Simulation summary

When KSc6Zr2N9 (space group P-3m1) is calculated with r²SCAN, with the LDA for the positron, the bulk positron lifetime is 167 ps.

We ran two-component LDA on Ba3GaN3 (space group P63/m) and found that its bulk positron lifetime is 207 ps.

We ran r²SCAN, with the LDA for the positron on PdAg$_7$F$_4$ (space group P$\bar{3}$m1) and found that its bulk positron lifetime is 134 ps.

We ran two-component LDA on Ta$_2$CoZn$_2$O$_8$ (space group C2/c) and found that its bulk positron lifetime is 155 ps.

We ran r²SCAN, with the LDA for the positron on PtRe$_5$B (space group Cmcm) and found that its bulk positron lifetime is 95 ps.

When Ga$_2$Ni$_6$O$_7$ (space group Fm$\bar{3}$m) is calculated with r²SCAN, with the LDA for the positron, the bulk positron lifetime is 115 ps.